formula & space group & case & method & result \\
\hline
Al & Fm$\bar{3}$m, No. 225 & defect pair of titanium and off-center fluorine, each replacing one aluminum atom,, cell with 108 lattice sites, actual separation 2.12 Å, nominal site separation 2.82 Å, 2 bridging host atoms, F 2-fold coordinated to Al & r²SCAN & excess relaxation volume of the pair over the two separated defects combined 0.1 Å³; largest displacement among the host lattice atoms 0.12 Å; q$_{Bader}$(Ti) 0.98 e; shortest Ti-Al interatomic distance 2.74 Å; distance of the titanium atom from its nominal lattice position 0.12 Å; q$_{Bader}$(F) -0.99 e \\
Cu & Fm$\bar{3}$m, No. 225 & pair of substitutional aluminum (replacing copper) and interstitial boron atoms, separated by 2.15 Å, 4 host atoms adjacent to both, 5 Cu around B, 108-site supercell & r²SCAN & excess relaxation volume of the pair over the two separated defects combined 0.7 Å³; largest displacement among the host lattice atoms 0.33 Å; q$_{Bader}$(Al) 1.87 e; shortest Al-Cu interatomic distance 2.48 Å; distance of the aluminum atom from its nominal lattice position 0.14 Å; q$_{Bader}$(B) -0.67 e \\